Computed values

DFT (r2SCAN) run on amorphous InZnO_x (In/Zn = 5/1), O atom (bonded to 3 In and 1 Zn at 2.04 to 2.36 Å), undefected host, quenched structure no. 4 (remark: such values missed their lab check; a learned potential made the glass) finished: oxygen-17 quadrupolar coupling C_Q = 1.96 MHz, asymmetry parameter of the nuclear quadrupole interaction = 0.77
LAK on r2SCAN geometries run on amorphous In-Ga-Zn oxide (In:Ga:Zn = 5:1:6), O atom (bonded to 1 In and 3 Zn; 3.32 Å from the defect) at an O vacancy (charge 0; the missing O was bonded to 4 Zn; nearest metals Zn at 1.6 Å, Zn at 1.6 Å, Zn at 1.7 Å, Zn at 2.1 Å and Ga at 3.5 Å) (remark: such values missed their lab check; a learned potential made the glass) finished: oxygen-17 quadrupolar coupling C_Q = 2.20 MHz
HSE06 on r2SCAN geometries run on amorphous oxide with a metal composition of In:Ga:Zn = 1:2:1, O atom (bonded to 1 In, 1 Ga and 2 Zn; to 1 In, 1 Ga and 1 Zn without the defect; 3.97 Å from the defect) at interstitial H (charge -1; as H on metal; nearest metals Ga at 1.6 Å, Zn at 2.2 Å, Zn at 2.6 Å, Ga at 3.1 Å and Ga at 3.2 Å) (remark: such values missed their lab check; a learned potential made the glass; usually not the lowest form at this charge; includes a lasting rearrangement of the glass) finished: oxygen-17 quadrupolar coupling C_Q = 4.87 MHz
HSE06 on r2SCAN geometries run on amorphous oxide with a metal composition of In:Ga:Zn = 2:1:3, O atom (bonded to 1 In and 2 Ga; 2.65 Å from the defect) at an O vacancy holding two H (charge +2; as one H on metal and a hydroxyl; the missing O was bonded to 1 Ga and 3 Zn; nearest metals Zn at 1.9 Å, Zn at 2.0 Å, Zn at 2.3 Å, Ga at 3.1 Å and Zn at 3.4 Å) (remark: such values missed their lab check; a learned potential made the glass) finished: oxygen-17 quadrupolar coupling C_Q = 5.46 MHz
LAK on r2SCAN geometries run on amorphous In-Ga-Zn oxide (In:Ga:Zn = 3:1:1), O atom (bonded to 3 In and 1 Zn; 2.51 Å from the defect) at an O vacancy with one H 2.2 Å away (charge -1; as H on metal; the missing O was bonded to 4 In; the metals nearest to the vacant site are In at 1.8 Å, In at 2.0 Å, In at 2.4 Å, In at 2.6 Å and In at 3.7 Å) (remark: such values missed their lab check; a learned potential made the glass; it may ionize in a larger cell; metals trap two of the electrons, and in HSE06 such forms are almost never as stable as charge +1) finished: oxygen-17 quadrupolar coupling C_Q = 2.42 MHz
DFT (r2SCAN) run on low-density a-InGaZnO₄ model with ρ = 5.53 g·cm⁻³, O atom (bonded to 2 Ga and 1 Zn; 2.48 Å from the defect) at an O vacancy with one H 4.3 Å away (charge +1; as H on metal; the missing O was bonded to 3 Ga and 1 Zn; the metals nearest to the vacant site are Ga at 2.1 Å, Zn at 2.2 Å, Ga at 2.4 Å, Ga at 2.5 Å and Ga at 3.1 Å) (remark: such values missed their lab check; a learned potential made the glass; the structure isn't a minimum in HSE06) finished: oxygen-17 quadrupolar coupling C_Q = 5.45 MHz, asymmetry parameter of the nuclear quadrupole interaction = 0.56
LAK on r2SCAN geometries run on amorphous GaZnO_x (Ga/Zn = 5/1), O atom (bonded to 3 Ga; 3.64 Å from the defect) at interstitial H (charge -1; as a hydroxyl; nearest metals Ga at 2.4 Å, Ga at 2.5 Å, Ga at 2.6 Å, Ga at 3.1 Å and Ga at 3.2 Å) (remark: such values missed their lab check; a learned potential made the glass; metals trap two of the electrons; includes a lasting rearrangement of the glass) finished: oxygen-17 quadrupolar coupling C_Q = 6.72 MHz
DFT (r2SCAN) run on amorphous InZnO_x (In/Zn = 1/1), O atom (bonded to 3 In and 1 Zn at 1.95 to 2.22 Å), undefected host, quenched structure no. 7 (remark: such values missed their lab check; a learned potential made the glass) finished: oxygen-17 quadrupolar coupling C_Q = 3.12 MHz, asymmetry parameter of the nuclear quadrupole interaction = 0.36
HSE06 on r2SCAN geometries run on amorphous oxide with a metal composition of In:Ga:Zn = 1:3:6, O atom (bonded to 2 Ga and 1 Zn at 1.85 to 1.96 Å), undefected host, quenched structure no. 8 (remark: such values missed their lab check; a learned potential made the glass) finished: oxygen-17 quadrupolar coupling C_Q = 5.14 MHz
DFT (r2SCAN) run on amorphous oxide with a metal composition of In:Ga:Zn = 1:4:1, O atom (bonded to 2 Ga and 1 Zn; 3.99 Å from the defect) at an O vacancy with one H 2.6 Å away (charge -1; as H on metal; the missing O was bonded to 1 In and 2 Ga; the metals nearest to the vacant site are Ga at 1.4 Å, In at 1.9 Å, Ga at 2.1 Å, Zn at 3.1 Å and Ga at 3.4 Å) (remark: such values missed their lab check; a learned potential made the glass; metals trap two of the electrons, and in HSE06 such forms are almost never as stable as charge +1) finished: oxygen-17 quadrupolar coupling C_Q = 5.54 MHz, asymmetry parameter of the nuclear quadrupole interaction = 0.73
DFT (r2SCAN) run on amorphous In-Ga oxide (In:Ga = 1:5), O atom (bonded to 1 In and 2 Ga; 3.66 Å from the defect) at an O vacancy (charge 0; the missing O was bonded to 1 In and 2 Ga; nearest metals Ga at 1.6 Å, Ga at 2.1 Å, In at 2.2 Å, Ga at 3.0 Å and Ga at 3.3 Å) (remark: such values missed their lab check; a learned potential made the glass) finished: oxygen-17 quadrupolar coupling C_Q = 5.29 MHz, asymmetry parameter of the nuclear quadrupole interaction = 0.14
LAK on r2SCAN geometries run on amorphous InZnO_x (In/Zn = 2/1), O atom (bonded to 4 In; 2.94 Å from the defect) at an O vacancy holding two H (charge 0; as two H on metals; the missing O was bonded to 1 In and 2 Zn; nearest metals Zn at 2.0 Å, In at 2.1 Å, Zn at 2.3 Å, In at 3.4 Å and In at 3.4 Å) (remark: such values missed their lab check; a learned potential made the glass) finished: oxygen-17 quadrupolar coupling C_Q = 1.96 MHz
HSE06 on r2SCAN geometries run on amorphous In-Ga-Zn oxide (In:Ga:Zn = 10:1:1), O atom (bonded to 3 In; to 4 In without the defect; 2.38 Å from the defect) at an O vacancy holding one H (charge +1; as H on metal; the missing O was bonded to 4 In; nearest metals In at 2.0 Å, In at 2.5 Å, In at 2.6 Å, In at 3.4 Å and In at 4.2 Å) (remark: such values missed their lab check; a learned potential made the glass) finished: oxygen-17 quadrupolar coupling C_Q = 6.65 MHz
DFT (r2SCAN) run on amorphous InGaO_x (In/Ga = 1/2), O atom (bonded to 1 In and 2 Ga; 3.53 Å from the defect) at an O vacancy holding one H (charge +1; as H on metal; the missing O was bonded to 1 In and 2 Ga; nearest metals Ga at 1.8 Å, Ga at 1.9 Å, In at 2.1 Å, Ga at 3.0 Å and Ga at 3.3 Å) (remark: such values missed their lab check; a learned potential made the glass) finished: oxygen-17 quadrupolar coupling C_Q = 5.30 MHz, asymmetry parameter of the nuclear quadrupole interaction = 0.13
HSE06 on r2SCAN geometries run on amorphous oxide with a metal composition of In:Ga:Zn = 3:1:2, O atom (neighbours Zn at 1.87 Å (which has 4 O), Zn at 1.93 Å (4 O), Zn at 1.93 Å (4 O), In at 2.29 Å (4 O); 2.53 Å from the defect) at an O vacancy with one H 2.8 Å away (charge -1; as H on metal; the missing O was bonded to 1 In, 1 Ga and 2 Zn; the metals nearest to the vacant site are Ga at 1.5 Å, In at 1.8 Å, Zn at 2.7 Å, Zn at 2.9 Å and Zn at 3.0 Å) (remark: such values missed their lab check; a learned potential made the glass; it may ionize in a larger cell; metals trap two of the electrons, and in HSE06 such forms are almost never as stable as charge +1) finished: oxygen-17 quadrupolar coupling C_Q = 1.79 MHz, asymmetry parameter of the nuclear quadrupole interaction = 0.45
DFT (r2SCAN) run on amorphous oxide with a metal composition of In:Ga:Zn = 4:2:3, O atom (bonded to 3 In; 3.15 Å from the defect) at an O vacancy (charge 0; the missing O was bonded to 2 In and 1 Zn; nearest metals In at 1.8 Å, Zn at 2.0 Å, In at 2.1 Å, In at 3.5 Å and Ga at 3.5 Å) (remark: such values missed their lab check; a learned potential made the glass; the sign means little, as η is near 1) finished: oxygen-17 quadrupolar coupling C_Q = 3.30 MHz, asymmetry parameter of the nuclear quadrupole interaction = 0.95
DFT (r2SCAN) run on amorphous oxide with a metal composition of In:Ga:Zn = 5:1:3, O atom (bonded to 2 In and 2 Zn at 2.04 to 2.14 Å), undefected host, quenched structure no. 6 (remark: such values missed their lab check; a learned potential made the glass) finished: oxygen-17 quadrupolar coupling C_Q = 4.45 MHz, asymmetry parameter of the nuclear quadrupole interaction = 0.65
LAK on r2SCAN geometries run on amorphous GaZnO_x (Ga/Zn = 1/5), O atom (bonded to 5 Zn; 2.47 Å from the defect) at an O vacancy (charge 0; the missing O was bonded to 4 Zn; nearest metals Zn at 1.6 Å, Zn at 1.7 Å, Zn at 1.9 Å, Zn at 2.4 Å and Zn at 3.1 Å) (remark: such values missed their lab check; a learned potential made the glass) finished: oxygen-17 quadrupolar coupling C_Q = 2.02 MHz
DFT (r2SCAN) run on amorphous Ga2O3, O atom (bonded to 3 Ga; 2.83 Å from the defect) at interstitial H (charge -1; as a hydroxyl; nearest metals Ga at 2.4 Å, Ga at 2.6 Å, Ga at 2.6 Å, Ga at 2.7 Å and Ga at 2.8 Å) (remark: such values missed their lab check; a learned potential made the glass; metals trap two of the electrons; includes a lasting rearrangement of the glass) finished: oxygen-17 quadrupolar coupling C_Q = 6.17 MHz, asymmetry parameter of the nuclear quadrupole interaction = 0.14
HSE06 on r2SCAN geometries run on amorphous oxide with a metal composition of In:Ga:Zn = 2:1:1, O atom (bonded to 2 In, 1 Ga and 1 Zn; 2.78 Å from the defect) at an O vacancy with one H 3.7 Å away (charge -1; as H on metal; the missing O was bonded to 1 In, 1 Ga and 1 Zn; the metals nearest to the vacant site are In at 2.2 Å, In at 2.6 Å, Ga at 3.3 Å, Zn at 3.6 Å and Ga at 3.8 Å) (remark: such values missed their lab check; a learned potential made the glass; it may ionize in a larger cell; metals trap two of the electrons, and in HSE06 such forms are almost never as stable as charge +1; includes a lasting rearrangement of the glass) finished: oxygen-17 quadrupolar coupling C_Q = 3.45 MHz
HSE06 on r2SCAN geometries run on amorphous oxide with a metal composition of In:Ga:Zn = 3:2:1, O atom (bonded to 2 In and 1 Ga; 2.82 Å from the defect) at interstitial H (charge -1; as H on metal; nearest metals Zn at 1.7 Å, In at 1.8 Å, In at 2.6 Å, In at 3.3 Å and Ga at 3.7 Å) (remark: such values missed their lab check; a learned potential made the glass; usually not the lowest form at this charge) finished: oxygen-17 quadrupolar coupling C_Q = 5.00 MHz
HSE06 on r2SCAN geometries run on amorphous GaZnO_x (Ga/Zn = 2/1), O atom (bonded to 2 Ga and 1 Zn; 3.36 Å from the defect) (the lower in coupling of 2 such) at an O vacancy with two H 3.4 and 5.8 Å away (charge +2; as one H on metal and a hydroxyl; the missing O was bonded to 2 Ga and 1 Zn; the metals nearest to the vacant site are Ga at 1.7 Å, Ga at 2.0 Å, Zn at 2.2 Å, Ga at 3.3 Å and Zn at 3.4 Å) (remark: such values missed their lab check; a learned potential made the glass; includes a lasting rearrangement of the glass) finished: oxygen-17 quadrupolar coupling C_Q = 4.71 MHz
DFT (r2SCAN) run on amorphous InGaO_x (In/Ga = 1/1), O atom (bonded to 2 In and 1 Ga at 1.89 to 2.19 Å), undefected host, quenched structure no. 7 (remark: such values missed their lab check; a learned potential made the glass) finished: oxygen-17 quadrupolar coupling C_Q = 4.40 MHz, asymmetry parameter of the nuclear quadrupole interaction = 0.47
HSE06 on r2SCAN geometries run on amorphous InZnO_x (In/Zn = 1/5), O atom (bonded to 1 In and 3 Zn; 3.89 Å from the defect) at interstitial H (charge -1; as a hydroxyl; nearest metals Zn at 2.0 Å, Zn at 2.3 Å, Zn at 2.5 Å, Zn at 2.5 Å and Zn at 2.8 Å) (remark: such values missed their lab check; a learned potential made the glass; it may ionize in a larger cell; metals trap two of the electrons, and in HSE06 such forms are almost never as stable as charge +1) finished: oxygen-17 quadrupolar coupling C_Q = -2.55 MHz
LAK on r2SCAN geometries run on amorphous InZnO_x (In/Zn = 1/3), O atom (of a hydroxyl; neighbours Zn at 2.04 Å (which has 4 O), Zn at 2.14 Å (5 O), In at 2.21 Å (6 O); H at 1.015 Å; 1.01 Å from the defect) at interstitial H (charge -1; as a hydroxyl; nearest metals Zn at 2.3 Å, Zn at 2.5 Å, Zn at 2.7 Å, In at 2.7 Å and In at 2.7 Å) (remark: such values missed their lab check; a learned potential made the glass; it may ionize in a larger cell; metals trap two of the electrons, and in HSE06 such forms are almost never as stable as charge +1) finished: oxygen-17 quadrupolar coupling C_Q = -3.19 MHz, asymmetry parameter of the nuclear quadrupole interaction = 0.39
HSE06 on r2SCAN geometries run on amorphous InGaO_x (In/Ga = 3/1), O atom (bonded to 2 In and 2 Ga at 1.96 to 2.26 Å), undefected host, quenched structure no. 5 (remark: such values missed their lab check; a learned potential made the glass; the sign means little, as η is near 1) finished: oxygen-17 quadrupolar coupling C_Q = -2.80 MHz
LAK on r2SCAN geometries run on amorphous InZnO_x (In/Zn = 1/2), O atom (bonded to 3 In; 3.24 Å from the defect) at an O vacancy holding one H (charge +1; as H on metal; the missing O was bonded to 2 In and 2 Zn; nearest metals Zn at 1.9 Å, In at 2.3 Å, Zn at 2.6 Å, In at 2.7 Å and Zn at 3.1 Å) (remark: such values missed their lab check; a learned potential made the glass) finished: oxygen-17 quadrupolar coupling C_Q = 3.97 MHz
DFT (r2SCAN) run on amorphous GaZnO_x (Ga/Zn = 1/2), O atom (bonded to 1 Ga and 2 Zn at 1.88 to 1.94 Å), undefected host, quenched structure no. 7 (remark: such values missed their lab check; a learned potential made the glass; the sign means little, as η is near 1) finished: oxygen-17 quadrupolar coupling C_Q = -3.17 MHz, asymmetry parameter of the nuclear quadrupole interaction = 1
DFT (r2SCAN) run on amorphous oxide with a metal composition of In:Ga:Zn = 2:3:1, O atom (bonded to 2 In, 1 Ga and 1 Zn; 2.76 Å from the defect) at an O vacancy with one H 6.0 Å away (charge -1; as H on metal; the missing O was bonded to 1 In and 2 Ga; the metals nearest to the vacant site are In at 2.0 Å, Zn at 2.3 Å, Ga at 2.5 Å, Ga at 3.0 Å and In at 3.1 Å) (remark: such values missed their lab check; a learned potential made the glass; it may ionize in a larger cell; metals trap two of the electrons, and in HSE06 such forms are almost never as stable as charge +1) finished: oxygen-17 quadrupolar coupling C_Q = 3.14 MHz, asymmetry parameter of the nuclear quadrupole interaction = 0.69
LAK on r2SCAN geometries run on amorphous InGaO_x (In/Ga = 2/1), O atom (bonded to 4 In; 3.27 Å from the defect) at two interstitial H from a split H2 (charge 0; as one H on metal and a hydroxyl; the metals nearest to either H are In at 1.8 Å, Ga at 2.6 Å, In at 2.7 Å, In at 2.7 Å and In at 2.8 Å) (remark: such values missed their lab check; a learned potential made the glass) finished: oxygen-17 quadrupolar coupling C_Q = 2.85 MHz